* Si(110), with one H on each top Si atom, etch step (*Si)(*SiH)2SiCl + HCl(g) → (*SiH)2SiCl2 + *SiH (HCl breaking the Si-Si back bond), 1.25 nm² cell: transition-state theory on HSE06-D3(BJ)//r2SCAN+rVV10 with a CCSD(T) cluster correction (remark: r2SCAN+rVV10 missed its lab check on barriers) log10 of the reaction rate per free site in s⁻¹ from the gas phase at 1 Torr and 25 °C -36.1, log10 of the reaction rate per free site in s⁻¹ from the gas phase at 1 Torr and 250 °C -19.1, log10 of the reaction rate per free site in s⁻¹ from the gas phase at 1 Torr and 600 °C -9.9, log base 10 of the per-second reaction rate constant of the adsorbed species at 25 °C -29.7, log base 10 of the per-second reaction rate constant of the adsorbed species at 250 °C -11.7